Task: estimate the RPBE//r²SCAN+rVV10 result for Br-adsorbed Ru(10-10) (θ = 4.4 Br/nm², initially adsorbate-free surface) (0.92 nm² cell) (remark: r2SCAN+rVV10 missed its lab check on level shifts; r2SCAN+rVV10's magnetism here may be an artefact).
Answer: electronic work function 4.94 eV and work function change relative to the unmodified surface 0.38 eV

Q: What does RPBE//r²SCAN+rVV10 give for S-adsorbed ZrN(100) (θ = 4.8 S/nm², initially adsorbate-free surface) (0.84 nm² cell) (remark: a rebuilt layer, which a real surface needn't reach)?
A: The electronic work function is 5.07 eV and the work function change relative to the unmodified surface is 2.94 eV.

Q: What does r²SCAN+rVV10 give for initially bare CoSi2(111), ending in a Si-Co-Si trilayer, after adsorbing 12.8 N per nm² (1.10 nm² cell) (remark: a rebuilt layer, which a real surface needn't reach)?
A: The electronic work function is 4.82 eV and the work function change relative to the unmodified surface is -0.51 eV.

Q: What does r²SCAN+rVV10 give for O-adsorbed Ir(100) (θ = 3.4 O/nm², initially adsorbate-free surface) (1.18 nm² cell) (remark: this method missed its lab check on level shifts)?
A: The electronic work function is 6.02 eV and the work function change relative to the unmodified surface is 0.29 eV.